First-principles data

According to r²SCAN+rVV10, HfZr2Ni4Ge4 in #71 has a density of states within about 0.4 eV of the Fermi level of 0.400 states/eV per atom.
At the LDA level, NbPt3S8 in P-3m1 (+3.6% biaxial strain in the (0001) plane, other dimensions held) shows a density of states within about 0.4 eV of the Fermi level of 0.248 states/eV per atom.
At the PBEsol level, Ti3NbC3 in #63 shows a density of states within about 0.4 eV of the Fermi level of 0.380 states/eV per atom, a shear modulus (Hill average) of 141.9 GPa, a Young's modulus (Hill average) of 353.7 GPa, a Poisson's ratio (Hill average) of 0.246, a longitudinal speed of sound in a polycrystal of 8.622 km/s and a transverse speed of sound in a polycrystal of 5.003 km/s.
At the r²SCAN level, Rh3Cu2Ag2 in #107 shows a density of states within about 0.4 eV of the Fermi level of 0.847 states/eV per atom, a spin polarisation near the Fermi level of -16.66 %, a largest spin moment on one atom of 0.646 μB and an energy relative to the Cmcm order of -22.98 meV/atom.
At the PBEsol level, Pu2C3-type yttrium sesquicarbide (at 8 GPa) shows a density of states within about 0.4 eV of the Fermi level of 0.353 states/eV per atom.
At the optB88-vdW level, MoW3Te8 in #8 shows a density of states within about 0.4 eV of the Fermi level of 0.269 states/eV per atom.
At the MS0 level, lacunar spinel Ti4GaS8 shows a density of states within about 0.4 eV of the Fermi level of 0.617 states/eV per atom.
According to HISS, Hf3Zr2VN6 in #156 has a density of states within about 0.4 eV of the Fermi level of 0.254 states/eV per atom.